Q: What does r2SCAN+rVV10 give for 1,2,4-triazole adsorbed on amorphous SiO2 with 4.1 Si-CH3 per nm² (undissociated, 0.69 molecules/nm²) (remark: one small patch, and a learned potential made the glass)?
A: The N-H(ads)···O hydrogen bond length (shortest, H···O) is 2.25 Å, the largest adsorption-induced change in C-N bond length is -0.006 Å, the largest adsorption-induced change in N-H bond length is 0.005 Å and the largest-magnitude change in N-N bond length on adsorption (signed) is -0.003 Å.